Computed values

cubic TiFeCoAl [F-43m], temperature: 300, bands: hse06, carriers: electrons, doping: 19 | AMSET without the carriers' screening of phonons (r2SCAN's bands fitted to HSE06's, with spin-orbit coupling) | AMSET electron drift mobility at T = 300 K: 122 cm2/V·s | AMSET-calculated n-type mobility at 300 K along the axis with the second-highest mobility: 122 cm2/V·s | POP share of the total electron scattering rate at 300 K (pure crystal): 72 % | polar optical phonon scattering rate of electrons in the pure crystal at 300 K: 8.8 per ps | AMSET-calculated mobility at 300 K for an electron concentration of 10¹⁹ cm⁻³: 83 cm2/V·s | AMSET n-type conductivity at 300 K for n = 10¹⁹ cm⁻³: 132 S/cm
tetragonal TaW$_{2}$GeSi$_{5}$ (001) [P4/nmm] | r²SCAN | surface energy: 1.43 J m-2
trigonal Cu$_{6}$Zn$_{2}$Al [P-3m1] | r²SCAN | density ρ: 8.19 g cm⁻³ | E$_{hull}$ (compound itself excluded from the hull): 14 meV atom⁻¹ | E$_{coh}$: 3.45 eV/atom | DOS(E$_{F}$): 0.26 per eV per atom
trigonal MgSi$_{10}$C$_{10}$ [P3m1], temperature: 300 | Boltzmann equation in r2SCAN | directionally averaged lattice thermal conductivity κ$_{L}$ at 300 K from the r2SCAN phonon BTE: 114.40 W/(m K) | κ$_{lat}$ along the lowest-conductivity axis (T = 300 K, BTE, r²SCAN): 51.15 W/(m K) | anisotropy factor κ$_{lat}$(max)/κ$_{lat}$(min) at T = 300 K from the BTE with the r2SCAN meta-GGA: 2.85 | mean ratio of phonon line width to phonon frequency at 300 K (DFT-BTE, r2SCAN): 0.22 % | relative coherence contribution to the lattice thermal conductivity at 300 K (BTE, r2SCAN): 0.26 %
orthorhombic ZrTa$_{2}$C$_{3}$ [Immm] | r²SCAN | Fermi-surface variation of the superconducting energy gap Δ calculated with r2SCAN: 30 % | clean-limit coherence length (r2SCAN): 102 nm | defect-free London length λ$_{L}$ with the r2SCAN functional: 38 nm | λ$_{ep}$⟨(ħω)²⟩ with the r²SCAN functional: 1228 meV² | logarithmic moment ω$_{log}$ of the Eliashberg spectral function at the r2SCAN level: 24.5 meV
NaCuAl2Te4 [Pmn21] | r2SCAN+rVV10 | ΔE$_{f}$: -0.54 eV/atom
Tl2PdAs4Se8 [C2/c] | r2SCAN+rVV10 | density ρ: 5.91 g cm⁻³ | E$_{hull}$ (compound itself excluded from the hull): 45 meV atom⁻¹ | E$_{coh}$: 3.08 eV/atom
orthorhombic Na$_{2}$AgPS$_{4}$ [Pmn2$_{1}$], gap: HSE06, wavelength: 193, period: 100, width: 30, height: 150 | r2SCAN with the gap of HSE06, with independent particles | index of refraction of the film at 193 nm: 2.21 | optical constant k of the film at 193 nm: 1.22
orthorhombic HgP$_{2}$ [Pna2$_{1}$] | HSE06 | calculated bandgap energy: 1.98 eV
rhombohedral TlSiTe$_{3}$ [R-3] | r²SCAN | ΔE$_{f}$: -0.12 eV/atom
orthorhombic CsTi$_{6}$Ge$_{6}$Te$_{6}$ [Fmmm] | phonons alone in r2SCAN, at 300 K | mean free path of conduction electrons at 300 K with the r2SCAN meta-GGA: 12.2 nm
tetragonal KNa$_{4}$Ca$_{4}$(AsO$_{4}$)$_{4}$F [I-4] | PBEsol, at 300 K with vibrations | mean atomic volume at T = 300 K from the PBEsol functional with lattice vibrations: 13.63 Å3/atom
Zn3WN4 [P-43m] | r²SCAN | mean atomic volume: 12.1 Å3/atom
Zn2SiO4-III [Pnma] | r2SCAN+rVV10 | shear modulus: 36 GPa | modulus of elasticity: 95 GPa
ScCu2Al [Fm-3m], (110) surface | PBEsol | work function Φ: 3.85 eV
cubic Ag$_{3}$CuI$_{4}$ [P-43m], element: Ag | r2SCAN+rVV10 | lowest phonon frequency ω$_{min}$ across Γ (acoustic modes excluded) and the cell-doubling q-points in vdW-inclusive r2SCAN: 17 cm^-1
monoclinic Pt$_{2}$Ga$_{2}$O$_{7}$ [P2/m] | HSE06 | lattice thermal conductivity along the most conductive direction at 300 K from the Boltzmann transport equation with HSE06: 22.76 W/(m K)
Li2CoGa [I-4m2] | r²SCAN | K$_{0}$: 60 GPa
BiTaS2 [P63/mmc], start: r²SCAN | G₀W₀@r2SCAN | G0W0 quasiparticle lifetime of electrons 2 eV above the Fermi level: 5.2 fs | electron IMFP at 2 eV (G0W0): 4.8 nm | G0W0 quasiparticle lifetime of holes 2 eV below the Fermi level: 8.5 fs | inelastic scattering length of holes at 2 eV in the G0W0 approximation: 4.3 nm | electron IMFP at 5 eV (G0W0): 0.8 nm
Cs2Si2Te2Se3 [P213], (111) surface | r2SCAN+rVV10 | surface energy: 0.17 J m-2
AgAs2 [P21/c], temperature: 600, bands: hse06, carriers: electrons, doping: 19 | phonons at Γ and the response to a field (r2SCAN) | static relative permittivity supplied to AMSET: 17.7 | effective polar phonon frequency in energy units: 11 meV
tetragonal AgO (101) [P4$_{2}$/m] | r²SCAN | work function Φ: 5.51 eV
hexagonal Zr$_{7}$Ti$_{2}$O$_{9}$ [P-62m] | r2SCAN+U | K$_{0}$: 216 GPa
rock-salt ScS (100) [Fm-3m] | r²SCAN | surface energy: 0.59 J m-2
rhombohedral NiMn$_{2}$GeO$_{6}$ (0001) [R3] | r2SCAN+U | surface energy: 0.90 J m-2
monoclinic HBO$_{2}$ [P2$_{1}$] | r²SCAN | calculated E$_{g}$ (direct): 7.86 eV
monoclinic Pb$_{3}$MoO$_{6}$ [C2/c] | Meep, on r2SCAN with the gap of HSE06 | extinction ratio of the wire-grid polarizer at 193 nm: 38.5 dB | wire-grid pass-axis transmission (193 nm): 27 %
cubic Rb$_{2}$LiFeF$_{6}$ [Fm-3m] | r²SCAN | shear modulus: 23 GPa | modulus of elasticity: 60 GPa
ScZrN2 [R-3m] | r²SCAN | ΔE$_{f}$: -2.10 eV/atom
triclinic Tb$_{12}$P$_{3}$Se$_{10}$ [P-1] | r²SCAN | width of the photon-energy range with indefinite permittivity: 0.00 eV | chroma in the L*a*b* color space: 25 | L* colour parameter: 40 | red–green coordinate a*: 17 | b* value: -18 | lowest plasma energy ħω_p over all polarisations: 3.14 eV
trigonal RbRhTe$_{2}$ [P-3m1] | PBEsol, with HSE06's band energies | electron transport relaxation time τ$_{e}$: 82 fs | electron mobility μ$_{e}$ along the most favorable axis, from full electron–phonon matrix elements: 610 cm2/V·s | thermopower magnitude at an electron density of 10¹⁸ cm⁻³ from the same model: 470 μV K⁻¹ | n-type density-of-states effective mass from HSE06 bands: 1.02 m_e | electron mobility perpendicular to the c axis in a tetragonal, trigonal or hexagonal crystal: 610 cm2/V·s | electron weighted mobility μ$_{w}$: 490 cm2/V·s
triclinic Cu$_{3}$Ta$_{7}$O$_{19}$ (-213) [P-1] | r2SCAN+U (remark: perhaps lowered by a distortion) | surface energy: 1.18 J m-2